Computed values

Compound	Space group	Case	Method	Remark	Result
C4HfTa3	#166	V_Hf^{0}, 32 atoms per supercell	PBE	-	density of states within about 0.4 eV of the Fermi energy 0.282 states/eV per atom
CoSn2 (cobalt distannide)	#140	Sn_i^{0}, 24 atoms per supercell	RPBE	-	density of states within about 0.4 eV of the Fermi energy 0.517 states/eV per atom
NbS2Se2W	#156	Cl_S (next to 3 Nb), substitution level 1/8	optB88-vdW	-	density of states within about 0.4 eV of the Fermi energy 0.291 states/eV per atom
ordered PtGe0.375Si0.625	#6	Ge_Si^{0} (site 2 of 4), 32 atoms per supercell	r2SCAN	-	density of states within about 0.4 eV of the Fermi energy 0.252 states/eV per atom
diamond-cubic germanium	-	In_Ge, substitution level 1/32	PBEsol	-	density of states within about 0.4 eV of the Fermi energy 0.111 states/eV per atom
Ag4AuIn5Sn2	#8	-	SCAN	-	density of states within about 0.4 eV of the Fermi energy 0.387 states/eV per atom
NiAs-type AuSn	-	(11-20) face, 8.6 Å thick film	LDA	-	density of states within about 0.4 eV of the Fermi energy 0.449 states/eV per atom
As4Sc3Th	#221	-	PBEsol	-	density of states within about 0.4 eV of the Fermi energy 0.303 states/eV per atom
Al9Nb3Ti4	#123	V_Nb^{0} (site 1 of 2), 32 atoms per supercell	LDA	doubtful: the average over energy may be far from the value at the Fermi level itself, and can even change the other way	density of states within about 0.4 eV of the Fermi energy 0.666 states/eV per atom
C2CrHf4N4Ti	#38	-	LDA	-	density of states within about 0.4 eV of the Fermi energy 0.323 states/eV per atom; spin polarization near the Fermi level 5.21 %; largest single-site spin moment (m_max) 2.171 Bohr magnetons
CrB-type calcium monosilicide	#63	Ge_Si, substitution level 1/16	PBEsol	-	density of states within about 0.4 eV of the Fermi energy 0.425 states/eV per atom
BaIr2P2	#139	Rb_Ba, substitution level 1/5	optB88-vdW	-	density of states within about 0.4 eV of the Fermi energy 0.421 states/eV per atom